- Ru2V2Ti (No. 139): DFT (r2SCAN) average vacancy-set energy 2.03 eV
- OsTl2O5 (No. 14): DFT (r2SCAN) formation energy per atom -0.98 eV per atom
- RuDyB2 (No. 62): DFT (PBEsol) atomic volume 12.1 A^3/atom
- CdCs4As14 (No. 5): r2SCAN+rVV10 density ρ 4.12 g/cc, crystal binding energy relative to isolated atoms 2.81 eV per atom
- Ru2AcGe2 (0 0 1) (No. 129): DFT (r2SCAN) γ_surf 1.27 J m⁻²
- SbAsO3 (P21/c): hybrid DFT (HSE06) calculated bandgap 4.33 eV
- Zn3Ni8GeSi12 (No. 216): DFT (r2SCAN) K_0 161 GPa
- TeO3 (tellurium trioxide) (No. 167): derived from a search for surface states (r2SCAN+rVV10) (remark: may differ on a face or cut of like energy) surface-to-bulk band gap ratio (semilocal DFT) 34 %